Computed values

- WSi2 (tungsten silicide) (I4/mmm), Pd_W: optB86b-vdW on r²SCAN geometries (remark: not checked against measurements; may not be converged with the cell's size) Pd impurity formation energy, referenced to bulk Pd and bulk W 1.75 eV
- Ni2Al3 (P-3m1), Cd_Al, lowest-energy inequivalent site, rich limits bounded by the elemental phases or spontaneous vacancy formation, competing compounds not considered: DFT (r2SCAN) (remark: not checked against measurements) heat of solution of bulk cadmium at the Ni-rich limit 0.49 eV, heat of solution of bulk cadmium at the Al-rich limit 1.56 eV
- Co (cobalt metal) (P63/mmc), C_i, FM order, most stable configuration, 6 Co around C, relative to C in diamond: r²SCAN on rescaled RPBE geometries (remark: the same calculation in RPBE missed its lab check on heats of solution; this functional tends to overestimate metals' moments) solution energy E_sol excluding zero-point energy 1.15 eV
- interstitial Ni in amorphous MgAl2O4, defect charge +3, EF at mid-gap, mean over cells (lowest-energy site in each): DD-PBE0 on r²SCAN geometries (remark: not checked against measurements; a learned potential made the glass; charge or spin leaves the guest in some cells; this method may prefer other sites) E_sol vs. isolated Ni atom -0.42 eV
- NbB2 (P6/mmm), interstitial W: optB86b-vdW on r²SCAN geometries (remark: not checked against measurements; it pushes an atom of B off its site) W defect formation energy (reference: elemental bulk W) 10.22 eV
- La2Si2O7 in the amorphous state, one He atom, min.-energy site, 1 cell, d(center–nearest atom) = 2.55 Å in pristine glass, min. contact d(He···O) = 2.59 Å: rev-vdW-DF2 on r²SCAN+rVV10 geometries (remark: not checked against measurements; a learned potential made the glass) E_sol (vs. free gas, < 0 if bound) 0.09 eV
- Pd2Si (P-62m), Ca on Si's site, the lowest of the inequivalent sites: RPBE on r²SCAN geometries (remark: not checked against measurements) Ca impurity formation energy, referenced to bulk Ca and bulk Si 0.82 eV
- La2Hf2O7 in the amorphous state, one H2O molecule, min.-energy site, 1 cell, d(center–nearest atom) = 2.28 Å in pristine glass, min. contact d(H···O) = 1.76 Å: r²SCAN on r²SCAN+rVV10 geometries (remark: not checked against measurements; a learned potential made the glass; bonds of the glass change; for the intact gas, which may also react with the glass; the energy may include a settling of the glass; a lower site may be missing) E_sol (vs. free gas, < 0 if bound) -0.73 eV
- V (vanadium metal) (Im-3m), F_i, ground-state configuration, F adjacent to 6 V, F2 gas as the F reservoir: DFT (r2SCAN) (remark: not checked against measurements; run without spin, though r2SCAN would give the crystal moments) solution energy E_sol excluding zero-point energy -2.51 eV, heat of solution with zero-point correction -2.47 eV
- Mo3Si (trimolybdenum silicide) (Pm-3n), V_Si–C complex, C with 6 Mo neighbors, incl. vacancy formation, μ_C from diamond, μ_Si from pure Si: DFT (r2SCAN) (remark: not checked against measurements) solution energy E_sol excluding zero-point energy 4.70 eV
- porous organosilicate glass (SiCOH) with two methyl groups to three Si (modelled as Si27C18O45H54), one NO molecule, at one cell's lowest site, centred 3.07 Å from the nearest atom of the undisturbed glass, closest contact O to H 2.78 Å: PBE0-D3(BJ) on r²SCAN+rVV10 geometries (remark: not checked against measurements; the glass is a bond-switching model; the search can miss sites where the gas takes an electron or reacts) E_sol (vs. free gas, < 0 if bound) -0.23 eV
- RuTi (Pm-3m), V_Ru–Cl complex, Cl adjacent to 4 Ti and 1 Ru, including the cost of creating the vacancy, HCl as Cl source with H2 as by-product, elemental reservoir for the removed Ru: PBEsol on rescaled r²SCAN geometries (remark: not checked against measurements) solution energy E_sol excluding zero-point energy 3.80 eV, solution energy E_sol with r²SCAN ZPE 3.80 eV
- W2C (tungsten hemicarbide) (P-31m), V_C–N complex, ground-state C site, CN of N = 6 W, including the cost of creating the vacancy, N delivered from NH3 with H2 evolved, C to its elemental state: PBEsol on rescaled r²SCAN geometries (remark: not checked against measurements) solution energy E_sol excluding zero-point energy 0.88 eV, solution energy E_sol with r²SCAN ZPE 0.48 eV
- NiSi2 (nickel disilicide) (Fm-3m), V_Si–N complex, N coordinated by 3 Si and 1 Ni, vacancy formation energy included, N referenced to N2 gas and removed Si to elemental Si: DFT (r2SCAN) (remark: not checked against measurements) solution energy E_sol excluding zero-point energy 1.57 eV, heat of solution with zero-point correction 1.61 eV
- interstitial Ni in p-OSG (SiCOH), CH3/Si = 2/3, defect charge -1, EF at mid-gap, mean over cells (lowest-energy site in each): DFT (r2SCAN) (remark: not checked against measurements; the glass is a bond-switching model) solution energy with respect to elemental bulk Ni 4.94 eV, E_sol vs. isolated Ni atom 0.35 eV
- ZrC (Fm-3m), Ni on Zr's site: RPBE on r²SCAN geometries (remark: not checked against measurements) Ni impurity formation energy, referenced to bulk Ni and bulk Zr 5.75 eV
- IrSi (iridium monosilicide) (Pnma), Be_Ir, rich limits from the elemental reference phases or the onset of spontaneous vacancy formation, neglecting secondary compound phases: optB86b-vdW on r²SCAN geometries (remark: not checked against measurements) heat of solution of bulk beryllium at the Ir-rich limit 0.89 eV, heat of solution of bulk beryllium at the Si-rich limit -0.41 eV
- PtAl2 (platinum dialuminide) (Fm-3m), Fe_Al, rich limits from the elemental reference phases or the onset of spontaneous vacancy formation, neglecting secondary compound phases: PBEsol on r²SCAN geometries (remark: not checked against measurements) heat of solution of bulk iron at the Pt-rich limit 0.59 eV, heat of solution of bulk iron at the Al-rich limit 1.89 eV
- TaN (tantalum(III) nitride) (P-62m), Li_Ta, lowest-energy inequivalent site: RPBE on r²SCAN geometries (remark: not checked against measurements; may not be converged with the cell's size) Li impurity formation energy, referenced to bulk Li and bulk Ta 0.36 eV
- NbSi2 (niobium disilicide) (P6222), Na_Nb: PBEsol on r²SCAN geometries (remark: not checked against measurements) Na impurity formation energy, referenced to bulk Na and bulk Nb 4.17 eV
- CoSi2 (cobalt disilicide) (Fm-3m), La_Co: DFT (r2SCAN) (remark: not checked against measurements) La impurity formation energy, referenced to bulk La and bulk Co 4.72 eV
- interstitial Ag in amorphous HfSiO4, defect charge -1, EF at mid-gap, mean over cells (lowest-energy site in each): DFT (r2SCAN) (remark: not checked against measurements; a learned potential made the glass) solution energy with respect to elemental bulk Ag 2.88 eV, E_sol vs. isolated Ag atom 0.01 eV
- ZrSi2 (zirconium disilicide) (Cmcm), Sb_Si, lowest-energy inequivalent site: DFT (r2SCAN) (remark: not checked against measurements) Sb impurity formation energy, referenced to bulk Sb and bulk Si 0.81 eV
- Nb2N (niobium subnitride) (P-31m), Sn_Nb, rich limits from the elemental reference phases or the onset of spontaneous vacancy formation, neglecting secondary compound phases: DFT (r2SCAN) (remark: not checked against measurements) heat of solution of bulk tin at the Nb-rich limit 3.15 eV, heat of solution of bulk tin at the N-rich limit 1.57 eV
- interstitial Mo in amorphous ZrSiO4, defect charge +5, EF at mid-gap, mean over cells (lowest-energy site in each): r²SCAN+rVV10 on r²SCAN geometries (remark: not checked against measurements; a learned potential made the glass) solution energy with respect to elemental bulk Mo 1.89 eV, E_sol vs. isolated Mo atom -4.09 eV
- ZrN (zirconium(III) nitride) (Fm-3m), Bi_Zr: PBEsol on r²SCAN geometries (remark: not checked against measurements) Bi impurity formation energy, referenced to bulk Bi and bulk Zr 7.39 eV
- an extra Co atom in amorphous Y2Si2O7, charge +3, Fermi level at mid-gap, mean over cells' lowest sites: DD-PBE0 on r²SCAN geometries (remark: not checked against measurements; a learned potential made the glass) E_sol vs. isolated Co atom -1.32 eV
- RuSi (ruthenium monosilicide) (Pm-3m), Ni_Si, rich limits from the elemental reference phases or the onset of spontaneous vacancy formation, neglecting secondary compound phases: DFT (r2SCAN) (remark: not checked against measurements; may not be converged with the cell's size) heat of solution of bulk nickel at the Ru-rich limit 0.49 eV, heat of solution of bulk nickel at the Si-rich limit 0.76 eV
- AuAl2 (gold dialuminide) (Fm-3m), Y_Al, rich limits from the elemental reference phases or the onset of spontaneous vacancy formation, neglecting secondary compound phases: optB86b-vdW on r²SCAN geometries (remark: not checked against measurements; may not be converged with the cell's size) heat of solution of bulk yttrium at the Au-rich limit -0.23 eV, heat of solution of bulk yttrium at the Al-rich limit 0.43 eV
- an extra Co atom in amorphous HfAl2O5, charge -1, Fermi level at mid-gap, mean over cells' lowest sites: DFT (r2SCAN) (remark: not checked against measurements; a learned potential made the glass; the glass settled further in some cells) solution energy with respect to elemental bulk Co 4.08 eV, E_sol vs. isolated Co atom -0.55 eV
- W (wolfram) (Pm-3n), Fe_i: PBEsol on r²SCAN geometries (remark: not checked against measurements) Fe defect formation energy (reference: elemental bulk Fe) 4.60 eV
- Pt (platinum) (Fm-3m), Ar at a vacancy trap site, Ar adjacent to 12 Pt, incl. vacancy formation, μ_Ar from Ar(g): DFT (r2SCAN) (remark: not checked against measurements; run without spin, though r2SCAN would give the crystal moments) solution energy E_sol excluding zero-point energy 5.76 eV, heat of solution with zero-point correction 5.80 eV